PBEsol gives NaCl-type LaTe(110) (11.3 Å slab) a γ$_{surf}$ of 0.82 J/m2.